{"formula": "cyclo[C(C(C)(CH3))CHCHC(CH2)CHCH]* + O* → cyclo[C(C(C)(CH3))CHCC(CH2)CHCH]* + OH* on Ru(0001)", "xc": "rev-vdW-DF2", "remark": "this method missed its lab check", "activation barrier from the separately adsorbed reactants [eV]": 1.80}
{"formula": "elementary step *Al(CH3)2 + *MoF5 → *Al(CH3)2F + *MoF4 on the Mo(110) surface", "xc": "RPBE//rev-vdW-DF2", "remark": "only an estimate, as no saddle converged", "activation barrier from the separately adsorbed reactants [eV]": 0.23}